Computed values

| formula | symmetry | system | theory | remark | result |
|---|---|---|---|---|---|
| Al3 Bi4 Ga1 S8 | No. 2 | - | r²SCAN | doubtful | density of states within about 0.4 eV of the Fermi level 0.106 states/eV per atom |
| WRh3Al2 | - | (101) film, about 11 Å thick ({301} on the underlying tetragonal axes), with Co for the outermost Al | HSE | - | net magnetic moment 0.23 μB per atom |